{"compound": "PtIr", "space_group": "P4/mmm, No. 123", "method": "PW91", "c-axis resistivity–mean free path product [10⁻¹⁶ Ω m²]": 3.659}
{"compound": "AlB2-type titanium diboride", "space_group": "P6/mmm, No. 191", "method": "GGA-PBE", "c-axis resistivity–mean free path product [10⁻¹⁶ Ω m²]": 26.85}
{"compound": "hcp Zn", "space_group": "P63/mmc", "method": "GGA-PBEsol", "c-axis resistivity–mean free path product [10⁻¹⁶ Ω m²]": 8.777}
{"compound": "TcCo", "space_group": "P4/mmm, No. 123", "method": "GGA-PBE", "c-axis resistivity–mean free path product [10⁻¹⁶ Ω m²]": 5.782}
{"compound": "elemental silicon-II", "method": "GGA-PBEsol", "c-axis resistivity–mean free path product [10⁻¹⁶ Ω m²]": 6.073}
{"compound": "CuAl", "space_group": "P4/mmm, No. 123", "method": "PBE+D3(BJ)", "c-axis resistivity–mean free path product [10⁻¹⁶ Ω m²]": 6.594}
{"compound": "PdIr", "space_group": "P4/mmm, No. 123", "method": "GGA-PBE", "c-axis resistivity–mean free path product [10⁻¹⁶ Ω m²]": 4.898, "ΔE_mix vs. Fm-3m Pd and Fm-3m Ir [meV per atom]": 187.5}
{"compound": "NiBe", "space_group": "R-3m, No. 166", "method": "GGA-PBE", "c-axis resistivity–mean free path product [10⁻¹⁶ Ω m²]": 6.709}
{"compound": "L1₀-ordered AuAg", "method": "GGA-PBE", "c-axis resistivity–mean free path product [10⁻¹⁶ Ω m²]": 10.34, "ΔE_mix vs. Fm-3m Au and Fm-3m Ag [meV per atom]": -61.84}
{"compound": "Li5Mg", "space_group": "P-62m", "method": "GGA-PBE", "c-axis resistivity–mean free path product [10⁻¹⁶ Ω m²]": 10.39, "ΔE_mix vs. P63/mmc Mg and P63/mmc Li [meV per atom]": -23.61}
{"compound": "AuMo₂", "space_group": "P-3m1, No. 164", "method": "GGA-PBE", "c-axis resistivity–mean free path product [10⁻¹⁶ Ω m²]": 5.931}
{"compound": "In", "space_group": "I4/mmm", "method": "AM05", "c-axis resistivity–mean free path product [10⁻¹⁶ Ω m²]": 7.159}